{"formula": "amorphous gallium-zinc oxide (1:1 Ga:Zn)", "case": "O atom (bonded to 4 Zn at 1.92 to 2.21 Å), defect-free, quenched sample 2", "xc": "HSE06 on r²SCAN geometries", "remark": "such values missed their lab check; a learned potential made the glass", "C_Q(¹⁷O) [MHz]": 3.50}
{"formula": "SiBrCl₃(a) → SiCl₃(a) + Br(a) step on the C49-TiSi₂(021) slab terminated by Si (bulk cell with a < c < b)", "xc": "RPBE//rev-vdW-DF2", "remark": "the saddle is mainly another motion than the bond's breaking; the reactant is unbound in this method, so this means little", "barrier height from the adsorbed reactant to the transition state [eV]": 0.96}
{"formula": "gas-phase abstraction Ir(EtCp)(chd) + CH3 → Ir(cyclo[C(CH2CH2)CHCHCHCH])(chd) + CH4", "case": "chd: 1,3-cyclohexadiene", "xc": "ωB97M-V//ωB97X-D3(BJ)", "remark": "this method missed its lab check on activation energies", "activation enthalpy at 298 K relative to the separated reactants on the doublet surface [kJ/mol]": 56.2}
{"formula": "alpha-quartz SiO2", "sg": "P3221", "case": "As on Si's site", "xc": "r2SCAN", "r_min(As–O), charge state q = -1 [Å]": 1.81, "As displacement from the ideal lattice site, charge state -1 [Å]": 0.45}
{"formula": "the reaction Ru(chd)(CO)3* → Ru(cyclo[CH2CHCHCHCHCH])(CO)3* + H* on Ru(0001) precovered with 10.1 O per nm²", "case": "1.59 nm² cell, chd: 1,3-cyclohexadiene", "xc": "rev-vdW-DF2", "remark": "this method puts whole depositions too far uphill", "ΔE of reaction with adsorbates at infinite separation [eV]": 0.31}
{"formula": "reaction SeOBr(g) → SeBr(g) + O(g)", "xc": "CCSD(T)//ωB97X-D3(BJ)", "remark": "not checked against measurements", "energy required to break the bond at T = 0 K [eV]": 3.82}
{"formula": "monoclinic HfO₂(-111) hydroxylated to 2.3 bridged and 2.3 terminal OH groups/nm²", "case": "N atom (bonded to 2 H and C, and to Hf of the surface; donating an H bond to O) of intact adsorbed aniline, coverage 0.76 per nm²", "xc": "r²SCAN on r²SCAN+rVV10 geometries", "ground-state partial charge on N from Bader analysis [e]": -1.36, "Bader charge of N with the core hole (hole charge included) [e]": -1.33, "Bader electrons gained by the adsorbate upon core-hole creation (overestimates the charge transfer)": 0.16}
{"formula": "clean Mo(110)", "case": "reaction CHO2* → CHO* + O* at a full inhibitor layer of HCOOH (bound by HCOOH → CHO2* + ½ H2; 7.2 per nm²), 1.54 nm² cell", "xc": "r²SCAN+rVV10", "Bader charge on the reacting Mo atom in the transition state [e]": 0.71, "Bader charge on the reacting C atom in the transition state [e]": 0.63, "Bader charge on the reacting O atom in the transition state [e]": -0.84}
{"formula": "rhodium–cesium neutral-atom pair in isolation", "case": "lowest electronic state found, relative to the separate atoms", "xc": "scalar-relativistic MP2", "remark": "not checked against measurements", "energy relative to the separated atoms at R = 1.5 Å [eV]": 24.34}
{"formula": "the gas-phase reaction Y(OEt)3 → YH(OEt)2 + MeCHO", "xc": "transition-state theory on PBE0-D3(BJ)", "remark": "not checked against measurements; the saddle lies below the separated products", "lg(k∞/s⁻¹) at T = 200 °C": -8.3, "lg(k∞/s⁻¹) at T = 300 °C": -3.5, "lg(k∞/s⁻¹) at T = 400 °C": -0.1}
{"formula": "interstitial fluorine just below the iridium (111) surface", "case": "the most weakly bound atom of an adsorbed layer of 10.3 F atoms/nm² (6 per cell), with the others left on the surface, most stable site 2.15 to 4.3 Å deep", "xc": "rev-vdW-DF2", "maximum host displacement Δr_max due to all F atoms in the cell [Å]": 0.75, "elastic energy stored in the cell's host lattice by all its fluorine atoms [eV]": 3.58}
{"formula": "a-InGaZnO (In:Ga:Zn = 5:1:6)", "case": "O atom (bonded to 1 In and 3 Zn; 3.57 Å from the defect) at an O vacancy holding two H (charge +2; as one H on metal and a hydroxyl; the missing O was bonded to 2 In and 1 Ga; nearest metals Ga at 1.7 Å, In at 2.1 Å, Zn at 3.2 Å, In at 3.3 Å and Zn at 3.4 Å)", "xc": "HSE06 on r²SCAN geometries", "remark": "such values missed their lab check; a learned potential made the glass", "C_Q(¹⁷O) [MHz]": 1.91}
{"formula": "sinoite (Si₂N₂O)", "case": "O-on-N antisite (O_N), charge -2, spin 1/2, about C1 symmetry, nucleus: O with 3 Si at 1.75 to 1.88 Å, part of the defect, 1.78 Å from the atom with the most spin", "xc": "r²SCAN on HSE06 geometries", "remark": "this charge is never the stable one; in a test radical the isotropic part was over 25% off the all-electron value", "¹⁷O isotropic hyperfine coupling constant [MHz]": -7.99, "¹⁷O anisotropic hfi parameter (A∥ − a)/2 [MHz]": -9.51}
{"formula": "the aqueous equilibrium [Cr(H2O)6]³⁺ + CH2N5⁻ ⇌ [Cr(CH3N5)(OH)(H2O)4]²⁺ + H2O", "case": "ligand, in any protonation state: 5-aminotetrazolate", "xc": "PBE0-D3(BJ)/SMD//B3LYP-D4 with 12 explicit outer waters", "remark": "the same calculation in ωB97M-V/SMD missed its lab check; the method's mean absolute error on like measurements is 2.2 log units", "log10 of the stability constant at 25 °C": 5.3}
{"formula": "CH₂F⁻ formation by electron impact on gas-phase CH₂FCH₂F (ion-pair channel, with CH₂F⁺ as co-product)", "case": "parent molecule: 1,2-difluoroethane", "xc": "PBE0-D3(BJ)//ωB97X-D3(BJ)", "remark": "not checked against measurements", "thermodynamic threshold energy at 0 K [eV]": 12.93}
{"formula": "germanium–tungsten neutral-atom pair in isolation", "case": "lowest electronic state found, relative to the separate atoms", "xc": "scalar-relativistic ωB97M-V", "remark": "not checked against measurements; lacks spin-orbit coupling, which matters here", "energy relative to the separated atoms at R = 1 Å [eV]": 178.1, "energy relative to the separated atoms at R = 1.1 Å [eV]": 112.8, "energy relative to the separated atoms at R = 1.2 Å [eV]": 71.95, "energy relative to the separated atoms at R = 1.3 Å [eV]": 45.85, "energy relative to the separated atoms at R = 1.4 Å [eV]": 28.90, "energy relative to the separated atoms at R = 1.5 Å [eV]": 17.66}